1. Mo(110) (clean), gain peak (mostly the scissor of CH2 bonded to two Mo and N) in the infrared difference spectrum (after less before, reacting groups only, field normal to the surface, 20 cm-1 line width) of the step NMe2* → MeN=CH2* + H* (earlier: NMe2 is adsorbed alone), slab model with a cell area of 1.1 nm²: r2SCAN+rVV10 (remark: not checked against measurements; the product may have lower forms) infrared intensity gained (per cell, as that of one line of the same height) 2.0 km/mol
2. α-cristobalite SiO2(101) with 4.9 single silanols per nm², surface O atom (bonded to Si, and to Sb of the adsorbate; 0.4 Å below the adsorbate-free surface's top heavy atom) beside the adsorbed product of the step O-SbI2* + H2O → O-SbI(OH)* + HI (earlier: SbI3 binds at O-H and loses I as HI), coverage 0.61 per nm²: r2SCAN ΔSCF on r2SCAN+rVV10 geometries (remark: its lab check passed, but had no case like this; the product may have lower forms) initial-state part of the O 1s shift (relative to the substrate's own line) 0.11 eV
3. a bilayer of HfSSe (Se-Hf-S from the bottom) on HfSSe (S-Hf-Se from the bottom) midway between AbC AcB and AbC BaC stacking, sites lettered from the bottom, anions in capitals: rev-vdW-DF2 (remark: not checked against measurements; sensitive to the choice of valence shells) energy relative to AbC AcB stacking 13.49 meV per unit cell, interlayer spacing between the facing atomic planes 3.206 Å
4. BH2 on F-precovered Rh(111) (11.9 F/nm²), periodic surface cell of 1.01 square nanometres: optB88-vdW//rev-vdW-DF2 (remark: the same calculation in rev-vdW-DF2 missed its lab check on clean surfaces) formation energy (against BH3(g) and H2(g)) -0.89 eV, change in adsorption energy from the clean surface (positive if weaker) 1.22 eV
5. Mg3CdTe4 (P-43m, No. 215), substitutional lithium impurity at the magnesium site, ordered phase of the alloy: DFT-HSE06 (remark: spin-orbit coupling matters here, and is left out; the host's gap may be too narrow; not checked against measurements) transition level above valence band (+1/-1) 0.41 eV, transition level below conduction band (+1/-1) 2.34 eV
6. hydroxylated anatase TiO2 (001) facet with 4.7 singly coordinated OH groups per nm², C atom (in C6H18N3O3Ti; bonded to 2 H, N and O) of the adsorbed product of the step O-Ti(NMe2)3* + O3 → O-Ti(NMe2)2(NMeCH2-OOOH)* (earlier: Ti(NMe2)4 binds at O-H and loses NMe2 as HNMe2), θ = 0.78 nm⁻²: r2SCAN ΔSCF on r2SCAN+rVV10 geometries (remark: its lab check passed, but had no case like this; the real surface's full reconstruction is left out; the product may have lower forms) core-level C 1s binding energy (from the vacuum level of the adsorbate-free surface, calibrated to one measured line) 292.08 eV
7. V_Ga near the HfO2/(0001)-oriented GaN interface, in GaN, 6.1 Å from interface 1 (GaN (0001), Ga face, against HfO2), 4 N neighbours: DFT-r2SCAN (remark: one site in one model; the same calculation in HSE06 missed its lab check) transition level above valence band of GaN (0/-1) 0.88 eV
8. GaN (gallium nitride), iron–tin defect pair (Fe(Ga)–Sn(Ga)), charge 0, spin 2, about Cs symmetry, nucleus: Fe with 4 N at 2.00 to 2.10 Å, part of the defect and with the most spin: r2SCAN on HSE06 geometries net spin on the atom (in its Voronoi cell) 3.546 electrons
9. NH2/NH-terminated β-Si3N4(0001) (6.0 NH2 nm⁻², 6.0 NH nm⁻²), band of the C-C stretch of CH3 bonded to C (mixed with the N-C stretch of CH3 bonded to N; one mode per cell) at the reacting site after the step N-Hf(NH2)(NEtMe)2* + NH3 → N-Hf(NH2)2(NEtMe)* + HNEtMe (earlier: Hf(NEtMe)4 binds at N-H and loses NEtMe as HNEtMe, then NH3 replaces the grafted group's NEtMe with NH2, releasing HNEtMe), slab model with a cell area of 1.5 nm²: DFT-PBEsol (remark: not checked against measurements; the product may have lower forms) infrared intensity (per cell, field normal to the surface) 6.7 km/mol
10. gas-phase dissociative electron attachment e⁻ + PPhCl2 → PPhCl + Cl⁻: CCSD(T)//ωB97X-D3(BJ) (remark: not checked against measurements) thermochemical threshold energy at 0 K -0.28 eV
11. W(110) (clean surface), C atom (in C12H30MoN4; bonded to 3 H and N; one of 4 alike) of reacted Mo(NtBu)2(NMe2)2 (split into C10H24MoN3 (on W) and C2H6N (on W)), θ = 0.67 nm⁻²: RPBE ΔSCF on r2SCAN+rVV10 geometries (remark: not checked against measurements; other products may be lower) core-level C 1s binding-energy shift (relative to C bonded to 3 H and N in gaseous Mo(NtBu)2(NMe2)2, after adding the adsorbate-free surface's work function) -0.84 eV
12. AlClI3(ads) → AlClI2(ads) + I(ads) on Al/Cu-terminated η2-CuAl(001) in the b < c < a axis setting: r2SCAN+rVV10//rev-vdW-DF2 (remark: the same calculation in rev-vdW-DF2 missed its lab check) activation barrier from the adsorbed reactant 0.01 eV